Computed values

1. Si3N4 capped with SiO2, N atom (bonded to 3 Si at 1.73 to 1.80 Å; 6.7 Å into the amorphous Si3N4 from the interface) in a stack: HSE06 hybrid DFT (remark: one small model of the interface) IAO atomic charge of nitrogen in the electronic ground state -1.10 e
2. model 2 of the SiO2/Si(001) interface, added N atom (bonded to 1 H at 1.01 Å and 2 Si at 1.70 Å; 1.3 Å into the Si from the interface) at a regular Si-Si bond with added NH (charge 0; 1.4 Å into the Si from the interface) in a stack: HSE06 hybrid DFT (remark: one small model of the interface) IAO atomic charge of nitrogen in the electronic ground state -1.06 e
3. pseudomorphic Al0.25Ga0.75N on GaN(0001), N atom (bonded to 1 H at 1.00 Å, 1 Al at 1.91 Å and 2 Ga at 1.97 Å; bonded to the added H; 6.4 Å into the Al0.25Ga0.75N from the interface at the Ga face (0001) of GaN) at interstitial H (charge +1; 5.4 Å into the Al0.25Ga0.75N from the interface at the Ga face (0001) of GaN) in a stack: HSE06 hybrid DFT (remark: one small model of the interface; the alloy is an ordered stand-in) IAO atomic charge of nitrogen in the electronic ground state -0.84 e
4. (001)Si/Si2N2O structure, N atom (bonded to 1 H at 1.02 Å and 2 Si at 1.74 to 1.75 Å; 4.6 Å into the amorphous Si2N2O from the interface) in a stack: HSE06 hybrid DFT (remark: one small model of the interface) IAO atomic charge of nitrogen in the electronic ground state -1.03 e